First-principles data

1. C5H11Cl2NO2PtS (space group P1): HSE calculated band gap 4.5 eV
2. Ga<sub>2</sub>Ba<sub>4</sub>Te<sub>2</sub>S<sub>5</sub> (space group P4/mbm, No. 127): HSE calculated band gap 2.9 eV
3. RbVF<sub>4</sub>·2H<sub>2</sub>O (space group C2/c, No. 15): HSE calculated band gap 3.7 eV
4. AgBaNaH<sub>4</sub> (space group P3m1, No. 156): r²SCAN calculated band gap 2.8 eV